* Y3Ge4 (Cmcm): r²SCAN shear modulus G 53.5 GPa, E 131 GPa, Poisson ratio (ν) 0.23, mass per unit volume 5.97 g cm⁻³, bulk modulus of elasticity 80.0 GPa, universal anisotropy index A^U 0.11
* Ba4Y2Cu5PdO14 (Fmmm): r2SCAN+U ΔEf -2.09 eV atom⁻¹